| compound | space group | case | theory | remark | formation energy [eV] |
|---|---|---|---|---|---|
| Hg<sub>2</sub>MgSTe<sub>2</sub> | Cm, monoclinic | neutral mercury on the magnesium site (Hg<sub>Mg</sub>), 36-atom supercell, referenced to the pure elements | HSE06 | - | 1.8 |
| TaW3S2Se6 | Pm | neutral Se-on-W antisite (site 2 of 3), 24-atom cell, from the pure elements | HSE06 | doubtful: it includes the strain energy of another functional's geometry | 4.2 |
| GaGe<sub>4</sub>Rh<sub>3</sub>Y<sub>2</sub> | P-4m2, tetragonal | neutral gallium on the rhodium site (Ga<sub>Rh</sub>) (4-fold site), 30-atom supercell, referenced to the pure elements | PBEsol | - | 0.8 |
| Ca<sub>2</sub>IrRh<sub>3</sub> | R-3m, rhombohedral | neutral rhodium vacancy (V<sub>Rh</sub>), 24-atom supercell, referenced to the pure elements | r2SCAN | - | 1.5 |